{"formula": "fluorinated monoclinic HfO2(-111) at a coverage of 18.3 F nm⁻²", "case": "recoil ejection of HfF from the surface, outward normal recoil direction for the entire HfF unit, held by 4 Hf-O and 4 Hf-F bonds to the surface, Hf 2.02 Å below the uppermost atom, 1.31 nm² slab at 0 K", "xc": "DFT (r2SCAN)", "mean Bader charge of the O bonded to it (before the kick) [e]": -1.30}